Computed values

Within LDA, a bilayer of α-In2Se3-type Ga2Se3 (fourfold side down) in AbBcA CaAbC stacking (anion positions in capital letters, lowest atomic plane first) (remark: not checked against measurements; rough, as the gap is nearly or fully closed) is found to have an energy relative to AbBcA BcCaB stacking of 8.97 meV per unit cell, an interlayer spacing between the facing atomic planes of 3.091 Å, an electrostatic potential step (vacuum above minus below) of -2142.0 mV, an interlayer shear mode of rigid layers of 12.1 cm-1 and an interlayer breathing mode of rigid layers of 23.6 cm-1.